DFT results

AlBN₂(112̄0) slab (space group No. 156), 7.1 Å film by DFT (PBE) → surface energy 1.03 J m-2
ordered Mg₀.₇₅Zn₀.₂₅O (space group No. 221), Zn-site In (In_Zn), 1 in 4 by DFT (PBE) (remark: doubtful) → total spin moment m_s of the cell 0.341 μ_B, largest atomic spin magnetic moment 0.071 μ_B
ZrSSe (space group No. 12), 2D form, 2 layers by r2SCAN+D3(BJ) → conduction-band effective mass 0.59 m₀
Co₃Al₄ (space group No. 12) by MACE-MPA-0 (machine-learned potential) → formation energy per atom -0.23 eV/atom
ordered In₀.₅Ga₀.₅N(010) slab (space group No. 26), 11.8 Å film by DFT (PBE) → nearest-neighbor distance averaged over all atoms 2.001 angstrom, height difference between the highest and lowest nuclei in the film 9.684 angstrom, minimum nearest-neighbour distance 1.954 angstrom
6H-carborundum, Si-site In (In_Si) (site 1 of 3), 1 in 24 by DFT (PBEsol) (remark: doubtful) → energy of substitution 4.39 eV
Zr2Si (space group I4/mcm) by DFT (PBEsol) → near-Fermi-level density of states (DOS, window half-width ≈ 0.4 eV) 0.572 states/eV per atom
GeBiSbTe4 (space group R3m) by DFT-LDA → shear modulus (VRH average) 27.86 GPa, VRH-averaged elastic modulus E 68.71 GPa, elastic tensor component C11 87.33 GPa, elastic tensor component C12 21.93 GPa, elastic tensor component C13 29.14 GPa, elastic tensor component C33 56.47 GPa
vacancy-ordered double perovskite cesium hexabromostannate(IV) (space group No. 225), (111) facet, 12.5 Å film by PET-OMat-S (machine-learned potential) → surface energy 0.03 J m-2
BeZnO2 (space group P3m1), (11-20) surface, 4.5 Å film by rSCAN → conduction band minimum below the vacuum level 3.42 eV
ordered Cd₀.₇₅Hg₀.₂₅Te(010) slab (space group No. 8), 9.2 Å film by DFT (PBEsol) → nearest-neighbor distance averaged over all atoms 2.768 angstrom, height difference between the highest and lowest nuclei in the film 7.345 angstrom, minimum nearest-neighbour distance 2.749 angstrom
rubidium chloride(110) slab (space group No. 221), 13.7 Å film by DFT (PBEsol) → calculated direct gap E_g,dir 4.336 eV [expt.: bulk RbCl (Fm-3m): band gap = 8.3 eV]
lead monotelluride, slab cut parallel to the (001) plane, about 10 Å thick, with Sn for the outermost Pb by hybrid DFT (HSE06) (remark: doubtful: the step to a band edge, which was taken from another method's bands, may not hold here) → conduction band minimum below the vacuum level 3.77 eV
TlInS2-II (space group R-3m), (11-20) surface, 5.8 Å film by PET-MAD-S 1.6 (machine-learned potential) → surface energy 0.48 J m-2
CdI2-type stannic selenide, 2D form, 1 layer by PBE+D3(BJ) → cleavage energy 0.36 J m-2
ordered In₀.₅Ga₀.₅S₀.₅Se₀.₅ (space group No. 186), 2D form, 4 layers by PBE+D3(BJ) (remark: doubtful) → conduction band minimum below the vacuum level 4.80 eV